First-principles data

formula & case & theory & remark & result \\
\hline
H elimination, SiHN(C(CH$_{3}$)(NCH$_{3}$))(CH$_{3}$)* → SiN(C(CH$_{3}$)(NCH$_{3}$))(CH$_{3}$)* + H*, on Ni/Si-terminated NiSi(010) (b < a < c axis convention) & - & harmonic transition-state theory on RPBE//rev-vdW-DF2 & - & log10 of the rate constant of the forward reaction in s⁻¹ at 200 °C 9.3; log10 of the rate constant of the forward reaction in s⁻¹ at 300 °C 10.1; log10 of the rate constant of the forward reaction in s⁻¹ at 400 °C 10.6; common logarithm of the rate constant of the back reaction in s⁻¹ per site, at 300 °C and unit coverages 2.6 \\
reaction Ta((CH3)3CN)(HN(CH3)2)(NH2)* → Ta((CH3)3CN)(NH2)* + HN(CH3)2* on N-terminated ε-TaN(10-11) & - & harmonic transition-state theory on r²SCAN+rVV10//rev-vdW-DF2 & the same calculation in rev-vdW-DF2 missed its lab check on barriers; the saddle is mainly another motion than the bond's breaking & log10 of the rate constant of the forward reaction in s⁻¹ at 200 °C -1.1; log10 of the rate constant of the forward reaction in s⁻¹ at 300 °C 1.6; log10 of the rate constant of the forward reaction in s⁻¹ at 400 °C 3.4; common logarithm of the rate constant of the back reaction in s⁻¹ per site, at 300 °C and unit coverages -2.9 \\
decomposition of Al(CH$_{3}$)$_{2}$Cl* to Al(CH$_{3}$)$_{2}$* + Cl* over aluminum-terminated RuAl(100) with preadsorbed oxygen (16.7 atoms/nm²) & simulation cell of 1.07 nm² in the surface plane & harmonic transition-state theory on RPBE//rev-vdW-DF2 & the surface itself rearranges; the layer rearranges into a lower form than its reference; it may split as it lands; the layer has a lower arrangement that the search missed; counts from the reactant's rearranged layer; may be too fast, as any rise to the separated fragments isn't counted & log10 of the rate constant of the forward reaction in s⁻¹ at 200 °C 9.7; log10 of the rate constant of the forward reaction in s⁻¹ at 300 °C 10.2; log10 of the rate constant of the forward reaction in s⁻¹ at 400 °C 10.6 \\
surface reaction CH$_{2}$C(OH)CHCO_ads → CH$_{2}$C(O)CHCO_ads + H_ads on single-crystal Pt(111) & - & harmonic transition-state theory on RPBE//rev-vdW-DF2 & - & log10 of the rate constant of the forward reaction in s⁻¹ at 200 °C 7.9; log10 of the rate constant of the forward reaction in s⁻¹ at 300 °C 8.8; log10 of the rate constant of the forward reaction in s⁻¹ at 400 °C 9.4; common logarithm of the rate constant of the back reaction in s⁻¹ per site, at 300 °C and unit coverages 10.1; reactive sticking coefficient at 300 °C (log10) 0.0 \\
reaction Co(CH$_{3}$CH(CH$_{3}$)NC(CH$_{3}$)NC(CH$_{3}$)CH$_{3}$)* → Co* + CH$_{3}$CH(CH$_{3}$)NC(CH$_{3}$)NC(CH$_{3}$)CH$_{3}$* on Co/Si-terminated CoSi(100) & - & harmonic transition-state theory on rev-vdW-DF2 & this method missed its lab check on barriers; the path may rise further; only an estimate, as no saddle converged & log10 of the rate constant of the forward reaction in s⁻¹ at 200 °C 2.1; log10 of the rate constant of the forward reaction in s⁻¹ at 300 °C 4.0; log10 of the rate constant of the forward reaction in s⁻¹ at 400 °C 5.4; common logarithm of the rate constant of the back reaction in s⁻¹ per site, at 300 °C and unit coverages 8.5 \\
the reaction CO2* → CO* + O* on Ru(10-15) precovered with 8.9 CO per nm² & 1.35 nm² cell & harmonic transition-state theory on optB88-vdW//rev-vdW-DF2 & the same calculation in rev-vdW-DF2 missed its lab check on clean surfaces' barriers; the layer rearranges into a higher form than its reference, and a lower one may exist; the search may have missed a lower arrangement of the layer & log10 of the rate constant of the forward reaction in s⁻¹ at 200 °C 6.0; log10 of the rate constant of the forward reaction in s⁻¹ at 300 °C 7.3; log10 of the rate constant of the forward reaction in s⁻¹ at 400 °C 8.2; common logarithm of the rate constant of the back reaction in s⁻¹ per site, at 300 °C and unit coverages 3.8 \\
AlI$_{2}$* + CuI* → AlI$_{3}$* + Cu* over the Al/Cu-terminated (101) face of theta-CuAl$_{2}$ & - & harmonic transition-state theory on optB88-vdW//rev-vdW-DF2 & the same calculation in rev-vdW-DF2 missed its lab check on barriers; a lower path, on which other bonds change too, may exist; only an estimate, as no saddle converged & log₁₀(k$_{1}$/s⁻¹), forward step, per site with θ = 1 for each adsorbed reactant, T = 200 °C 8.4; log₁₀(k$_{1}$/s⁻¹), forward step, per site with θ = 1 for each adsorbed reactant, T = 300 °C 9.1; log₁₀(k$_{1}$/s⁻¹), forward step, per site with θ = 1 for each adsorbed reactant, T = 400 °C 9.6; common logarithm of the rate constant of the back reaction in s⁻¹ per site, at 300 °C and unit coverages 8.9 \\
reaction Hhfac* → hfac* + H* on Al/Cu-terminated η2-CuAl(001) (axes b < c < a) & Hhfac: hexafluoroacetylacetone (enol), hfac: hexafluoroacetylacetonate & harmonic transition-state theory on rev-vdW-DF2 & this method missed its lab check on barriers; the surface itself rearranges & log10 of the rate constant of the forward reaction in s⁻¹ at 200 °C 7.7; log10 of the rate constant of the forward reaction in s⁻¹ at 300 °C 8.7; log10 of the rate constant of the forward reaction in s⁻¹ at 400 °C 9.4; common logarithm of the rate constant of the back reaction in s⁻¹ per site, at 300 °C and unit coverages 4.4; reactive sticking coefficient at 300 °C (log10) 0.0 \\
ring-opening step cyclo[CCCHCHCHCH]* -> CCHCHCHCHC* on the Ir(100) surface & - & harmonic transition-state theory on optB88-vdW//rev-vdW-DF2 & the same calculation in rev-vdW-DF2 missed its lab check on barriers & log10 of the rate constant of the forward reaction in s⁻¹ at 200 °C -4.8; log10 of the rate constant of the forward reaction in s⁻¹ at 300 °C -1.7; log10 of the rate constant of the forward reaction in s⁻¹ at 400 °C 0.5; log10(k$_{rev}$/s⁻¹) at 300 °C 2.1 \\
reaction TaCl* → Ta* + Cl* on Al-terminated Al$_{3}$Ta(110) precovered with 2.9 I per nm² & simulation cell of 1.4 nm² in the surface plane & harmonic transition-state theory on optB88-vdW//rev-vdW-DF2 & the same calculation in rev-vdW-DF2 missed its lab check on clean surfaces' barriers; an adsorbed state may be short-lived & log10 of the rate constant of the forward reaction in s⁻¹ at 200 °C 8.1; log10 of the rate constant of the forward reaction in s⁻¹ at 300 °C 8.8; log10 of the rate constant of the forward reaction in s⁻¹ at 400 °C 9.4; common logarithm of the rate constant of the back reaction in s⁻¹ per site, at 300 °C and unit coverages 10.0 \\
reaction Ni(tmeda)(CH3)Cl* → Ni(tmeda)Cl* + CH3* on Al-terminated NiAl(100) & tmeda: tetramethylethylenediamine & harmonic transition-state theory on RPBE//rev-vdW-DF2 & a bond is so stretched that an adsorbate may be little more than its pieces; the saddle has no imaginary mode on a rigid slab & log10 of the rate constant of the forward reaction in s⁻¹ at 200 °C 9.3; log10 of the rate constant of the forward reaction in s⁻¹ at 300 °C 9.8; log10 of the rate constant of the forward reaction in s⁻¹ at 400 °C 10.2 \\
reaction HfCp2Cl2* → Hf(cyclo[CCHCHCHCH])CpCl2* + H* on Si-terminated HfSi(210) (axes b < c < a) & - & harmonic transition-state theory on RPBE//rev-vdW-DF2 & - & log10 of the rate constant of the forward reaction in s⁻¹ at 200 °C 3.0; log10 of the rate constant of the forward reaction in s⁻¹ at 300 °C 4.7; log10 of the rate constant of the forward reaction in s⁻¹ at 400 °C 5.8; reactive sticking coefficient at 300 °C (log10) -12.1 \\
decomposition of RhCl(CO)$_{2}$* to RhCl(CO)* + CO* on CH$_{3}$-covered Al/Rh-terminated RhAl(110) at 5.9 CH$_{3}$/nm² & simulation cell of 1.01 nm² in the surface plane & harmonic transition-state theory on rev-vdW-DF2 & this method missed its lab check on clean surfaces' barriers; it may split as it lands; may be too fast, as any rise to the separated fragments isn't counted & log10 of the rate constant of the forward reaction in s⁻¹ at 200 °C 9.3; log10 of the rate constant of the forward reaction in s⁻¹ at 300 °C 9.9; log10 of the rate constant of the forward reaction in s⁻¹ at 400 °C 10.3 \\
SiCl$_{4}$* → SiCl$_{3}$* + Cl* on Si-terminated C54-TiSi$_{2}$(111) with preadsorbed N(CH$_{3}$)$_{2}$ at 3.7 nm⁻² & simulation cell of 1.36 nm² in the surface plane & harmonic transition-state theory on r²SCAN+rVV10//rev-vdW-DF2 & the same calculation in rev-vdW-DF2 missed its lab check on clean surfaces' barriers; the barrier may be too high, as the path starts above the reactants' lowest state; may be too fast, as any rise to the separated fragments isn't counted & log10 of the rate constant of the forward reaction in s⁻¹ at 200 °C -1.8; log10 of the rate constant of the forward reaction in s⁻¹ at 300 °C 0.8; log10 of the rate constant of the forward reaction in s⁻¹ at 400 °C 2.6; decadic logarithm of the reactive sticking coefficient at 300 °C in the absence of blocking by the layer -12.1 \\
Ti(CH$_{3}$)Cl$_{3}$* + H* → TiCl$_{3}$* + CH$_{4}$* at the Al-terminated (110) facet of Al$_{3}$Ti with 17.1 H per nm² already preadsorbed & simulation cell of 1.4 nm² in the surface plane & harmonic transition-state theory on RPBE//rev-vdW-DF2 & the layer rearranges into a higher form than its reference, and a lower one may exist; the search may have missed a lower arrangement of the layer; may be too fast, as any rise to the separated fragments isn't counted & log₁₀(k$_{1}$/s⁻¹), forward step, per site with θ = 1 for each adsorbed reactant, T = 200 °C -0.6; log₁₀(k$_{1}$/s⁻¹), forward step, per site with θ = 1 for each adsorbed reactant, T = 300 °C 1.5; log₁₀(k$_{1}$/s⁻¹), forward step, per site with θ = 1 for each adsorbed reactant, T = 400 °C 2.9 \\
Ru(CO)$_{4}$* → Ru(CO)$_{3}$* + CO* over CsCl-type RuSi(110) terminated by Ru and Si, Si precoverage 14.4 nm⁻² & simulation cell of 0.97 nm² in the surface plane & harmonic transition-state theory on optB88-vdW//rev-vdW-DF2 & the same calculation in rev-vdW-DF2 missed its lab check on clean surfaces' barriers; an adsorbed state may be short-lived; may be too fast, as any rise to the separated fragments isn't counted & log10 of the rate constant of the forward reaction in s⁻¹ at 200 °C 8.2; log10 of the rate constant of the forward reaction in s⁻¹ at 300 °C 8.8; log10 of the rate constant of the forward reaction in s⁻¹ at 400 °C 9.2 \\
CH$_{3}$C(CH)O* → CH$_{3}$CCH* + O* on Co/Si-terminated CoSi$_{2}$(110) & - & harmonic transition-state theory on r²SCAN+rVV10//rev-vdW-DF2 & the same calculation in rev-vdW-DF2 missed its lab check on barriers & log10 of the rate constant of the forward reaction in s⁻¹ at 200 °C 8.0; log10 of the rate constant of the forward reaction in s⁻¹ at 300 °C 8.8; log10 of the rate constant of the forward reaction in s⁻¹ at 400 °C 9.4; common logarithm of the rate constant of the back reaction in s⁻¹ per site, at 300 °C and unit coverages -1.5 \\
the reaction Mo(CH2CHCHCH2)(CH2CHCCH2)* → Mo(CH2CHCHCH2)* + CH2CHCCH2* on Mo(110) precovered with 8.0 O per nm² & 1.12 nm² cell & harmonic transition-state theory on r²SCAN+rVV10//rev-vdW-DF2 & the same calculation in rev-vdW-DF2 missed its lab check on clean surfaces' barriers; the layer rearranges into a higher form than its reference, and a lower one may exist; DFT didn't follow the whole path & log10 of the rate constant of the forward reaction in s⁻¹ at 200 °C -1.7; log10 of the rate constant of the forward reaction in s⁻¹ at 300 °C 0.9; log10 of the rate constant of the forward reaction in s⁻¹ at 400 °C 2.8; common logarithm of the rate constant of the back reaction in s⁻¹ per site, at 300 °C and unit coverages 0.8 \\
reaction Si$_{2}$Cl$_{6}$* → 2 SiCl$_{3}$* on Si-terminated Mo$_{3}$Si(110) precovered with 8.9 Si per nm² & simulation cell of 1.35 nm² in the surface plane & harmonic transition-state theory on optB88-vdW//rev-vdW-DF2 & the same calculation in rev-vdW-DF2 missed its lab check on clean surfaces' barriers; the path may rise further; only an estimate, as no saddle converged; may be too fast, as any rise to the separated fragments isn't counted & log10 of the rate constant of the forward reaction in s⁻¹ at 200 °C 4.2; log10 of the rate constant of the forward reaction in s⁻¹ at 300 °C 5.6; log10 of the rate constant of the forward reaction in s⁻¹ at 400 °C 6.6; reactive sticking coefficient at 300 °C (log10) -5.0 \\
reaction Zr(CH3O)(MeCp)2* → Zr(MeCp)2* + CH3O* on Al-terminated D023-ZrAl3(110) & - & harmonic transition-state theory on rev-vdW-DF2 & this method missed its lab check on barriers; the barrier may be far too high, as the path may not begin at the reactant's lowest pose & log10 of the rate constant of the forward reaction in s⁻¹ at 200 °C 1.1; log10 of the rate constant of the forward reaction in s⁻¹ at 300 °C 3.3; log10 of the rate constant of the forward reaction in s⁻¹ at 400 °C 4.9; common logarithm of the rate constant of the back reaction in s⁻¹ per site, at 300 °C and unit coverages 3.0 \\
the reaction Al(EtCp)I2* → AlI2* + (EtCp)* on Al/Ir-terminated IrAl(110) & - & harmonic transition-state theory on optB88-vdW//rev-vdW-DF2 & the same calculation in rev-vdW-DF2 missed its lab check on barriers; an adsorbate's ring lies on the surface, and has nearly left its metal; further bonds break past the saddle & log10 of the rate constant of the forward reaction in s⁻¹ at 200 °C 6.3; log10 of the rate constant of the forward reaction in s⁻¹ at 300 °C 7.5; log10 of the rate constant of the forward reaction in s⁻¹ at 400 °C 8.4 \\
MoCl$_{4}$(ads) → MoCl$_{3}$(ads) + Cl(ads) on Si-terminated Mo$_{5}$Si$_{3}$(110) & - & harmonic transition-state theory on r²SCAN+rVV10//rev-vdW-DF2 & the same calculation in rev-vdW-DF2 missed its lab check on barriers; a bond is so stretched that an adsorbate may be little more than its pieces; the path may not begin at the reactant's pose; it probably has a faster way to split & log10 of the rate constant of the forward reaction in s⁻¹ at 200 °C 12.4; log10 of the rate constant of the forward reaction in s⁻¹ at 300 °C 12.5; log10 of the rate constant of the forward reaction in s⁻¹ at 400 °C 12.5 \\
Al–ligand bond scission on Al-terminated Ni2Al3(10-11) (Al(CH3CH(CH2)CH3)Cl2* → AlCl2* + CH3CH(CH2)CH3*) & - & harmonic transition-state theory on RPBE//rev-vdW-DF2 & - & log10 of the rate constant of the forward reaction in s⁻¹ at 200 °C 0.4; log10 of the rate constant of the forward reaction in s⁻¹ at 300 °C 2.5; log10 of the rate constant of the forward reaction in s⁻¹ at 400 °C 4.0; common logarithm of the rate constant of the back reaction in s⁻¹ per site, at 300 °C and unit coverages 3.2; reactive sticking coefficient at 300 °C (log10) -3.1 \\
step in which adsorbed NH$_{3}$ and adsorbed I react to give adsorbed NH$_{2}$ and adsorbed HI on Si/Ti-terminated Ti$_{5}$Si$_{3}$(0001) & - & harmonic transition-state theory on RPBE//rev-vdW-DF2 & the program warned about an electronic state; the saddle has no imaginary mode on a rigid slab; the barrier may be too low, as DFT didn't follow the whole path; a much lower path may exist & log₁₀(k$_{1}$/s⁻¹), forward step, per site with θ = 1 for each adsorbed reactant, T = 200 °C -11.5; log₁₀(k$_{1}$/s⁻¹), forward step, per site with θ = 1 for each adsorbed reactant, T = 300 °C -7.3; log₁₀(k$_{1}$/s⁻¹), forward step, per site with θ = 1 for each adsorbed reactant, T = 400 °C -4.4; common logarithm of the rate constant of the back reaction in s⁻¹ per site, at 300 °C and unit coverages 8.4 \\
elementary step CH$_{2}$C(O)CHCO* + O* → CHC(O)CHCO* + OH* on Rh(100) & - & harmonic transition-state theory on r²SCAN+rVV10//rev-vdW-DF2 & the same calculation in rev-vdW-DF2 missed its lab check on barriers & log₁₀(k$_{1}$/s⁻¹), forward step, per site with θ = 1 for each adsorbed reactant, T = 200 °C -1.0; log₁₀(k$_{1}$/s⁻¹), forward step, per site with θ = 1 for each adsorbed reactant, T = 300 °C 1.3; log₁₀(k$_{1}$/s⁻¹), forward step, per site with θ = 1 for each adsorbed reactant, T = 400 °C 3.0; common logarithm of the rate constant of the back reaction in s⁻¹ per site, at 300 °C and unit coverages 4.7 \\
the reaction Si3H8* → SiH3SiH2* + SiH3* on Ni-terminated δ-Ni2Si(100) (axes b < a < c) precovered with 5.7 Cl per nm² & 1.05 nm² cell & harmonic transition-state theory on rev-vdW-DF2 & this method missed its lab check on clean surfaces' barriers; an adsorbed state may be short-lived; it may split as it lands; only an estimate, as no saddle converged & log10 of the rate constant of the forward reaction in s⁻¹ at 200 °C 4.1; log10 of the rate constant of the forward reaction in s⁻¹ at 300 °C 5.5; log10 of the rate constant of the forward reaction in s⁻¹ at 400 °C 6.5 \\
the reaction SiH3CH3* → CH3* + SiH3* on Si-terminated tetragonal MoSi2(112) precovered with 3.6 (Cp) per nm² & 1.65 nm² cell & harmonic transition-state theory on r²SCAN+rVV10//rev-vdW-DF2 & the same calculation in rev-vdW-DF2 missed its lab check on clean surfaces' barriers; the barrier may be too high, as the path starts above the reactants' lowest state; the layer rearranges into a higher form than its reference, and a lower one may exist; the search may have missed a lower arrangement of the layer & log10 of the rate constant of the forward reaction in s⁻¹ at 200 °C -16.0; log10 of the rate constant of the forward reaction in s⁻¹ at 300 °C -11.3; log10 of the rate constant of the forward reaction in s⁻¹ at 400 °C -7.9; decadic logarithm of the reactive sticking coefficient at 300 °C in the absence of blocking by the layer -24.0 \\
surface Al(C$_{2}$H$_{5}$)$_{3}$ splitting into Al(C$_{2}$H$_{5}$)$_{2}$ and C$_{2}$H$_{5}$, all adsorbed, on Al/Sc-terminated Al$_{3}$Sc(111) precovered with 5.2 C$_{2}$H$_{5}$ per nm² & simulation cell of 1.16 nm² in the surface plane & harmonic transition-state theory on rev-vdW-DF2 & this method missed its lab check on clean surfaces' barriers; the layer rearranges into a higher form than its reference, and a lower one may exist; may be too fast, as any rise to the separated fragments isn't counted & log10 of the rate constant of the forward reaction in s⁻¹ at 200 °C -12.0; log10 of the rate constant of the forward reaction in s⁻¹ at 300 °C -8.2; log10 of the rate constant of the forward reaction in s⁻¹ at 400 °C -5.6; decadic logarithm of the reactive sticking coefficient at 300 °C in the absence of blocking by the layer -20.6 \\
decomposition of NiCl$_{2}$* to NiCl* + Cl* over silicon-terminated NiSi$_{2}$(111) with preadsorbed nickel (15.6 atoms/nm²) & simulation cell of 1.15 nm² in the surface plane & harmonic transition-state theory on optB88-vdW//rev-vdW-DF2 & the same calculation in rev-vdW-DF2 missed its lab check on clean surfaces' barriers & log10 of the rate constant of the forward reaction in s⁻¹ at 200 °C 8.1; log10 of the rate constant of the forward reaction in s⁻¹ at 300 °C 8.8; log10 of the rate constant of the forward reaction in s⁻¹ at 400 °C 9.4; common logarithm of the rate constant of the back reaction in s⁻¹ per site, at 300 °C and unit coverages 11.3; reactive sticking coefficient at 300 °C (log10) 0.0 \\
surface reaction SiH$_{2}$Cl$_{2}$(a) → SiHCl$_{2}$(a) + H(a) on the Si termination of NbSi$_{2}$(10$\bar{1}$2) in the presence of 13.7 preadsorbed Si atoms per nm² & simulation cell of 1.53 nm² in the surface plane & harmonic transition-state theory on RPBE//rev-vdW-DF2 & the layer has a lower arrangement that the search missed; the surface itself rearranges; the reactant is unbound in this method, so this means little & log10 of the rate constant of the forward reaction in s⁻¹ at 200 °C 4.2; log10 of the rate constant of the forward reaction in s⁻¹ at 300 °C 5.5; log10 of the rate constant of the forward reaction in s⁻¹ at 400 °C 6.4 \\
surface reaction HCN(ads) → CH(ads) + N(ads) on CoAl(110) (Al/Co termination, Al precoverage 14.3 nm⁻²) & simulation cell of 0.91 nm² in the surface plane & harmonic transition-state theory on optB88-vdW//rev-vdW-DF2 & the same calculation in rev-vdW-DF2 missed its lab check on clean surfaces' barriers & log10 of the rate constant of the forward reaction in s⁻¹ at 200 °C 4.5; log10 of the rate constant of the forward reaction in s⁻¹ at 300 °C 6.1; log10 of the rate constant of the forward reaction in s⁻¹ at 400 °C 7.2; reactive sticking coefficient at 300 °C (log10) 0.0 \\